Computed values

crystal & space group & case & method & result \\
\hline
ordered ZnSe$_{0.5}$Te$_{0.125}$S$_{0.375}$ & R3m & - & SevenNet-0+D3(BJ) (machine-learned potential) & shear modulus (Hill average) 20.72 GPa; Young's modulus (Hill average) 56.24 GPa; elastic constant C11 98.69 GPa; elastic constant C12 50.88 GPa; elastic constant C13 45.86 GPa; elastic constant C33 106.7 GPa \\
Cs1 Te2 Ti1 (001) & C2/c & 8.8 Å slab & LDA & ionization energy 4.16 eV \\
Co1 K2 Pd2 S4 (110) & Fmmm & 10.5 Å slab & HSE06 & ionization energy 4.59 eV \\
Cu2 Mo1 Se4 & I$\bar{4}$2m & neutral missing Cu atom, 35 atoms/cell & HSE06 & calculated widest gap near the Fermi level 1.452 eV; calculated gap between filled and empty levels 0.000 eV \\